Computed values

At the AM05 level, Sn2Bi2Te5 (Cm) (remark: doubtful: it includes the strain energy of another functional's geometry) shows a formation enthalpy of -0.20 eV atom⁻¹. At the PET-OMAD-S (machine-learned potential) level, Ba$_{2}$Hf$_{2}$SiCl$_{5}$ (Immm, no. 71) shows a formation enthalpy of -1.59 eV atom⁻¹. According to rVV10, SnZrO3 (P4mm) (remark: doubtful: it includes the strain energy of another functional's geometry) has a formation enthalpy of -2.64 eV atom⁻¹. At the PBE+D3(BJ) level, MoReSTe3 (P3m1) shows a formation enthalpy of -0.18 eV atom⁻¹.